{"formula": "H/Si(111)", "case": "reaction Si2H6(g) + H* → SiH3* + SiH4(g) (exchange with a surface group; the molecule's Si atom gives one of its own H atoms to the leaving group, and takes the surface's) at a surface Si atom, periodic surface cell, 1.15 nm²", "xc": "transition-state theory on HSE06-D3(BJ)//r²SCAN+rVV10", "remark": "not checked against measurements; a higher saddle may lie on the way", "lg(r/s⁻¹) per free surface site, gas → TS, 1 Torr, 400 °C": -8.1, "lg(r/s⁻¹) per free surface site, gas → TS, 1 Torr, 600 °C": -5.5, "lg(r/s⁻¹) per free surface site, gas → TS, 1 Torr, 800 °C": -3.9, "lg(r/s⁻¹) per free surface site, gas → TS, 1 Torr, 1000 °C": -2.7, "lg(k/s⁻¹), adsorbed state → TS, at 400 °C": -0.8, "lg(k/s⁻¹), adsorbed state → TS, at 600 °C": 2.1}
{"formula": "α-cristobalite SiO2(101) surface with a single-silanol density of 4.9 nm⁻²", "case": "reaction O-SiH(NMe2)2* + H2O → O-SiH(NMe2)(OH)* + HNMe2 (co-reactant's ligand exchange; following O-H* + SiH(NMe2)3 → O-SiH(NMe2)2* + HNMe2; the grafted Si is bonded to one O of the surface), periodic surface cell, 1.63 nm²", "xc": "transition-state theory on ωB97M-V//r²SCAN+rVV10 with a CCSD(T) cluster correction", "remark": "r2SCAN+rVV10 missed its lab check on barriers; a higher saddle may lie on the way", "lg(r/s⁻¹) per free surface site, gas → TS, 1 Torr, 100 °C": -3.1, "lg(r/s⁻¹) per free surface site, gas → TS, 1 Torr, 200 °C": -2.2, "lg(r/s⁻¹) per free surface site, gas → TS, 1 Torr, 300 °C": -1.7, "lg(r/s⁻¹) per free surface site, gas → TS, 1 Torr, 400 °C": -1.3, "lg(k/s⁻¹), adsorbed state → TS, at 100 °C": -0.4, "lg(k/s⁻¹), adsorbed state → TS, at 200 °C": 2.2}
{"formula": "Ge(110) with H termination away from the reaction site", "case": "reaction SiH2Cl2(g) → SiH2Cl* + Cl* (dissociative adsorption) at two bonded surface atoms (bare Ge and bare Ge), periodic surface cell, 1.36 nm²", "xc": "transition-state theory on RPBE//r²SCAN+rVV10", "remark": "r2SCAN+rVV10 missed its lab check on barriers", "lg(r/s⁻¹) per free surface site, gas → TS, 1 Torr, 300 °C": -7.1, "lg(r/s⁻¹) per free surface site, gas → TS, 1 Torr, 400 °C": -5.9, "lg(r/s⁻¹) per free surface site, gas → TS, 1 Torr, 500 °C": -5.0}
{"formula": "bare Ge(001)-2×1 surface", "case": "reaction AsH3(g) → AsH2* + H* (dissociative adsorption; AsH2 goes to the Ge atom and H to the Sn atom) at the two atoms of one dimer (bare Ge and bare Sn), periodic surface cell, 2.56 nm²", "xc": "transition-state theory on HSE06-D3(BJ)//r²SCAN+rVV10", "remark": "r2SCAN+rVV10 missed its lab check on barriers", "lg(r/s⁻¹) per free surface site, gas → TS, 1 Torr, 300 °C": 1.9, "lg(r/s⁻¹) per free surface site, gas → TS, 1 Torr, 400 °C": 1.9, "lg(r/s⁻¹) per free surface site, gas → TS, 1 Torr, 500 °C": 2.0, "lg(k/s⁻¹), adsorbed state → TS, at 300 °C": 4.0, "lg(k/s⁻¹), adsorbed state → TS, at 400 °C": 5.2, "lg(k/s⁻¹), adsorbed state → TS, at 500 °C": 6.2}
{"formula": "bare alpha-Al2O3(0001)", "case": "etch step NF3(g) → F (on 1 Al) + NF2 (on 1 O) (NF3 breaking its N-F bond), 1.37 nm^2 surface supercell", "xc": "transition-state theory on r²SCAN+rVV10", "remark": "not checked against measurements; a lower path may exist", "log10 of the pseudo-first-order rate constant in s⁻¹ per free site, from the gas at 1 Torr and 250 °C": 4.1, "log10 of the pseudo-first-order rate constant in s⁻¹ per free site, from the gas at 1 Torr and 600 °C": 3.5, "log10 of the rate coefficient in s⁻¹ for crossing the activation barrier from the adsorbed state, 25 °C": 7.6, "log10 of the rate coefficient in s⁻¹ for crossing the activation barrier from the adsorbed state, 250 °C": 10.0, "log10 of the rate coefficient in s⁻¹ for crossing the activation barrier from the adsorbed state, 600 °C": 11.4}
{"formula": "β-Si3N4(0001) with 6.0 NH2 and 6.0 NH per nm²", "case": "etch step (*N)2(*NH)Si(NH2) + FNO(g) → (*N)2(*NH)SiF + NH2(NO)(g) (FNO replacing NH2), 1.50 nm² cell", "xc": "transition-state theory on RPBE//r²SCAN+rVV10", "remark": "r2SCAN+rVV10 missed its lab check on barriers; a lower path may exist", "log10 of the pseudo-first-order rate constant in s⁻¹ per free site, from the gas at 1 Torr and 25 °C": -19.8, "log10 of the pseudo-first-order rate constant in s⁻¹ per free site, from the gas at 1 Torr and 250 °C": -11.1, "log10 of the pseudo-first-order rate constant in s⁻¹ per free site, from the gas at 1 Torr and 600 °C": -6.4}
{"formula": "(111)-oriented palladium with a clean surface", "case": "etch step NF3(g) → F (on 3 Pd) + NF2 (on 1 Pd) (NF3 breaking its N-F bond), 1.05 nm^2 surface supercell", "xc": "transition-state theory on rev-vdW-DF2//r²SCAN+rVV10", "remark": "not checked against measurements; its electronic state is in doubt", "log10 of the pseudo-first-order rate constant in s⁻¹ per free site, from the gas at 1 Torr and 25 °C": 3.7, "log10 of the pseudo-first-order rate constant in s⁻¹ per free site, from the gas at 1 Torr and 250 °C": 3.1, "log10 of the pseudo-first-order rate constant in s⁻¹ per free site, from the gas at 1 Torr and 600 °C": 3.0, "log10 of the rate coefficient in s⁻¹ for crossing the activation barrier from the adsorbed state, 25 °C": 11.2, "log10 of the rate coefficient in s⁻¹ for crossing the activation barrier from the adsorbed state, 250 °C": 11.9}
{"formula": "fluorinated (10-10) facet of wurtzite-phase ZnO carrying 11.9 F per square nanometre", "case": "ligand transfer F* + SiBr4 → Br* + SiFBr3, which hands Br to a top Zn atom (originally bonded to 4 F and 1 O), 1.34 nm^2 surface supercell", "xc": "transition-state theory on RPBE//r²SCAN+rVV10", "remark": "r2SCAN+rVV10 missed its lab check on barriers; the surface is metastable, as it has a lower form", "log10 of the pseudo-first-order rate constant in s⁻¹ per free site, from the gas at 1 Torr and 150 °C": -15.7, "log10 of the pseudo-first-order rate constant in s⁻¹ per free site, from the gas at 1 Torr and 250 °C": -12.6, "log10 of the pseudo-first-order rate constant in s⁻¹ per free site, from the gas at 1 Torr and 350 °C": -10.5}
{"formula": "amorphous InGaZnO4 with a surface OH concentration of 6.9 per nm²", "case": "reaction O-SiH2I* + H2O → O-SiH2(OH)* + HI (co-reactant's ligand exchange; following O-H* + SiH2I2 → O-SiH2I* + HI; the grafted Si is bonded to one O of the surface), periodic surface cell, 1.16 nm²", "xc": "transition-state theory on ωB97M-V//r²SCAN+rVV10", "remark": "r2SCAN+rVV10 missed its lab check on barriers; a higher saddle may lie on the way; a lower path may exist; one patch of a glass that a learned potential made; the products lie above the transition state", "lg(r/s⁻¹) per free surface site, gas → TS, 1 Torr, 200 °C": 0.1, "lg(r/s⁻¹) per free surface site, gas → TS, 1 Torr, 300 °C": 0.2, "lg(r/s⁻¹) per free surface site, gas → TS, 1 Torr, 400 °C": 0.3, "log10 of the rate constant in s⁻¹ from an intermediate at 100 °C": 1.4, "log10 of the rate constant in s⁻¹ from an intermediate at 200 °C": 3.9, "log10 of the rate constant in s⁻¹ from an intermediate at 300 °C": 5.6}
{"formula": "clean Si(001)-2×1, with its top two layers of Ge", "case": "reaction Si2H6(g) → SiH3* + SiH3* (dissociative adsorption; the two halves go to neighbouring atoms of two dimers in one row) at whichever two nearby dimer atoms give the lowest path (bare Ge and bare Ge), 2.36 nm² cell", "xc": "transition-state theory on RPBE//r²SCAN+rVV10", "remark": "r2SCAN+rVV10 missed its lab check on barriers", "lg(r/s⁻¹) per free surface site, gas → TS, 1 Torr, 400 °C": -7.7, "lg(r/s⁻¹) per free surface site, gas → TS, 1 Torr, 600 °C": -5.6, "lg(r/s⁻¹) per free surface site, gas → TS, 1 Torr, 800 °C": -4.2, "lg(r/s⁻¹) per free surface site, gas → TS, 1 Torr, 1000 °C": -3.2}
{"formula": "clean Si(001)-2×1", "case": "reaction SiH3CH3(g) → SiH2CH3* + H* (dissociative adsorption; SiH2CH3 goes to the As atom and H to the Si atom) at the two atoms of one dimer (bare Si and bare As), 2.36 nm² cell", "xc": "transition-state theory on rev-vdW-DF2//r²SCAN+rVV10", "remark": "r2SCAN+rVV10 missed its lab check on barriers", "lg(r/s⁻¹) per free surface site, gas → TS, 1 Torr, 400 °C": 0.1, "lg(r/s⁻¹) per free surface site, gas → TS, 1 Torr, 600 °C": 0.5, "lg(r/s⁻¹) per free surface site, gas → TS, 1 Torr, 800 °C": 0.8, "lg(r/s⁻¹) per free surface site, gas → TS, 1 Torr, 1000 °C": 1.1, "lg(k/s⁻¹), adsorbed state → TS, at 400 °C": 7.5, "lg(k/s⁻¹), adsorbed state → TS, at 600 °C": 8.5}
{"formula": "clean AlN(0001) slab with Al adatoms in 2×2 periodicity", "case": "reaction SiH4(g) → SiH3* + H* (dissociative adsorption; SiH3 goes to the Al adatom and H to the Al rest atom) at an adatom and the nearest rest atom (bare Al and bare Al), slab area 1.00 nm² per cell", "xc": "transition-state theory on r²SCAN+rVV10", "remark": "this method missed its lab check on barriers; other bonds change too", "log_10 r for barrier crossing from the gas phase (r in s⁻¹ per unoccupied site, p = 1 Torr, T = 1100 °C)": 4.3, "log_10 r for barrier crossing from the gas phase (r in s⁻¹ per unoccupied site, p = 1 Torr, T = 1350 °C)": 4.2, "log_10 r for barrier crossing from the gas phase (r in s⁻¹ per unoccupied site, p = 1 Torr, T = 1600 °C)": 4.2}
{"formula": "clean monoclinic HfO2(-111) surface", "case": "etch step CF4(g) → CF3 (on 1 O) + F (on 1 Hf) (CF4 breaking its C-F bond), 1.31 nm^2 surface supercell", "xc": "transition-state theory on RPBE//r²SCAN+rVV10", "remark": "not checked against measurements", "log10 of the pseudo-first-order rate constant in s⁻¹ per free site, from the gas at 1 Torr and 25 °C": -36.6, "log10 of the pseudo-first-order rate constant in s⁻¹ per free site, from the gas at 1 Torr and 250 °C": -19.9, "log10 of the pseudo-first-order rate constant in s⁻¹ per free site, from the gas at 1 Torr and 600 °C": -10.9}
{"formula": "GaAs(111)B-2×2 free of foreign adsorbates", "case": "reaction H2(g) → H* + H* (dissociative adsorption) at two atoms of one trimer (bare As and bare As), periodic surface cell, 1.66 nm²", "xc": "transition-state theory on RPBE//r²SCAN+rVV10", "remark": "r2SCAN+rVV10 missed its lab check on barriers", "lg(r/s⁻¹) per free surface site, gas → TS, 1 Torr, 400 °C": -11.5, "lg(r/s⁻¹) per free surface site, gas → TS, 1 Torr, 550 °C": -8.5, "lg(r/s⁻¹) per free surface site, gas → TS, 1 Torr, 700 °C": -6.5}
{"formula": "otherwise H-covered 4H-SiC(11-20)", "case": "reaction NH3(g) → NH2* + H* (dissociative adsorption; NH2 goes to the Si atom and H to the C atom) at two bonded surface atoms (bare Si and bare C), periodic surface cell, 1.07 nm²", "xc": "transition-state theory on ωB97M-V//r²SCAN+rVV10", "remark": "r2SCAN+rVV10 missed its lab check on barriers", "lg(r/s⁻¹) per free surface site, gas → TS, 1 Torr, 1600 °C": 4.8, "lg(k/s⁻¹), adsorbed state → TS, at 1100 °C": 10.9, "lg(k/s⁻¹), adsorbed state → TS, at 1350 °C": 11.2, "lg(k/s⁻¹), adsorbed state → TS, at 1600 °C": 11.4}
{"formula": "hydroxylated β-Ga2O3(010), with 5.8 terminal OH and 5.8 bridging OH per nm²", "case": "reaction O-H* + GaMe3 → O-GaMe2* + CH4 (first ligand exchange), 1.37 nm² cell", "xc": "transition-state theory on RPBE//r²SCAN+rVV10", "remark": "r2SCAN+rVV10 missed its lab check on barriers", "lg(r/s⁻¹) per free surface site, gas → TS, 1 Torr, 100 °C": -13.6, "lg(r/s⁻¹) per free surface site, gas → TS, 1 Torr, 200 °C": -10.8, "lg(r/s⁻¹) per free surface site, gas → TS, 1 Torr, 300 °C": -9.0, "lg(r/s⁻¹) per free surface site, gas → TS, 1 Torr, 400 °C": -7.7}
{"formula": "(100) HfF4 surface", "case": "ligand transfer F* + SiCl2(CH3)2 → Cl* + SiFCl(CH3)2, which hands Cl to a top Hf atom (originally bonded to 6 F), 1.52 nm^2 surface supercell", "xc": "transition-state theory on rev-vdW-DF2//r²SCAN+rVV10", "remark": "r2SCAN+rVV10 missed its lab check on barriers", "log10 of the pseudo-first-order rate constant in s⁻¹ per free site, from the gas at 1 Torr and 150 °C": -3.9, "log10 of the pseudo-first-order rate constant in s⁻¹ per free site, from the gas at 1 Torr and 250 °C": -3.2, "log10 of the pseudo-first-order rate constant in s⁻¹ per free site, from the gas at 1 Torr and 350 °C": -2.7, "log10 of the rate coefficient in s⁻¹ for crossing the activation barrier from the adsorbed state, 150 °C": 0.6, "log10 of the rate coefficient in s⁻¹ for crossing the activation barrier from the adsorbed state, 250 °C": 2.8, "log10 of the rate coefficient in s⁻¹ for crossing the activation barrier from the adsorbed state, 350 °C": 4.3}
{"formula": "otherwise H-covered Si(001)-2×1, with one Sb atom just under the site", "case": "reaction Ge2H6(g) → GeH3* + GeH3* (dissociative adsorption) at the two atoms of one dimer (bare Si and bare Si), 2.36 nm² cell", "xc": "transition-state theory on HSE06-D3(BJ)//r²SCAN+rVV10", "remark": "r2SCAN+rVV10 missed its lab check on barriers", "lg(r/s⁻¹) per free surface site, gas → TS, 1 Torr, 400 °C": 1.4, "lg(r/s⁻¹) per free surface site, gas → TS, 1 Torr, 600 °C": 1.6, "lg(r/s⁻¹) per free surface site, gas → TS, 1 Torr, 800 °C": 1.8, "lg(r/s⁻¹) per free surface site, gas → TS, 1 Torr, 1000 °C": 2.0, "lg(k/s⁻¹), adsorbed state → TS, at 400 °C": 7.8, "lg(k/s⁻¹), adsorbed state → TS, at 600 °C": 8.9}